SrBiSe3 (C2/m, #12) was studied in PET-OMat-S (machine-learned potential), where its energy of formation equals -0.92 eV per atom.

Hf2Rh6C (Fm-3m) was studied in AM05, where its calculated band gap equals 0.00 eV.

WInO4 (Cmmm, #65) (under biaxial strain of +3% in the (001) plane) was studied in DFT-r2SCAN, where its longest distance from In to its first shell of neighbours equals 2.218 Å and its strain normal to the (001) plane equals -2.615 %.

ordered Cd0.6Zn0.4Se0.2Te0.8 (R3m, #160) was studied in PET-OMat-S (machine-learned potential), where its volume equals 32.3 Å³ per atom.

KCuCl2 (I-42d) (-1.5% biaxial strain in the (001) plane) was studied in DFT-r2SCAN, where its energy relative to the unstrained cell equals 1.894 meV/atom and its mean in-plane stress, positive in tension equals -0.832 GPa.

Within r2SCAN+rVV10, Li3Rh6Si2Ge (Immm, #71) is found to have an energy of formation of -0.80 eV per atom.

CsCd4Bi3 (P4/mmm) was studied in PET-MAD-S 1.6 (machine-learned potential), where its elastic constant C44 equals 10.02 GPa, its Poisson's ratio (Hill average) equals 0.294, its longitudinal speed of sound in a polycrystal equals 2.178 km/s, its transverse speed of sound in a polycrystal equals 1.175 km/s and its elastic Debye temperature equals 120.5 K.

ordered Cd0.25Hg0.75Te (P-43m, #215) was studied in DFT-PBEsol, where its highest zone-centre vibration of the computed cell equals 144.1 cm⁻¹ and its energy of mixing from CdTe and HgTe in the F-43m structure equals 3.279 meV/atom.